DFT results

Task: estimate the HSE06 result for Hf on Al's site next to interstitial H in rhombohedral LaAlO3 (R-3c) (in its lowest form at each charge) (remark: rough, as the host's stress is far from linear; not checked against measurements).
Answer: linear pressure coefficient of ε(+1/0) − E_VBM 3 meV/GPa and pressure coefficient of the depth of the (+1/0) charge transition level below the conduction band edge -13 meV/GPa